DFT results

rhombohedral BInP2 in R3m, (11-20) face, 5.4 Å film; DFT-PBE; electron affinity: 3.9 eV
rhombohedral CaMgS2 in R-3m, (11-20) face, 7.7 Å film; HSE06@PBE; calculated smallest direct gap: 3.309 eV